First-principles data

CoCu intermetallic in P-6m2, ε_biax = -0.8% in the (10-10) plane by PBE => length of lattice vector c 4.229 angstrom, calculated density 8.943 g/cm^3, average nearest-neighbour interatomic distance 2.474 angstrom, minimum first-shell coordination distance d_min of Cu 2.474 angstrom, maximum first-shell bond length around copper 2.560 angstrom, strain perpendicular to the (10-10) plane 0.649 %
Sr2FeTaO6 in P4/mmm, +1.6% uniaxial strain along [100] by r2SCAN => length of lattice vector c 8.063 angstrom, calculated density 6.581 g/cm^3, average nearest-neighbour interatomic distance 2.110 angstrom, minimum first-shell coordination distance d_min of O 1.952 angstrom, maximum first-shell bond length around oxygen 2.080 angstrom, average strain perpendicular to the loading direction -0.375 %